According to r2SCAN, the TiMoN2 (10-10) surface in P-3m1 (7.4 Å thick film) has a mean distance to the closest neighbouring atom of 2.072 Å, a separation of the film's two opposite outermost atomic planes of 6.194 Å and a shortest interatomic distance of 1.973 Å.
According to HSE06, InGeO3 in P-31m has a calculated VBM–CBM gap of 2.75 eV.
According to LDA, TlNbOBr4 in C2 has a calculated VBM–CBM gap of 0.96 eV.
According to HSE06, a neutral vacancy on the barium sublattice (V_Ba) in Ba2LuBiO6 in Fm-3m (30-site supercell) has a total magnetic moment per cell of 2 μB.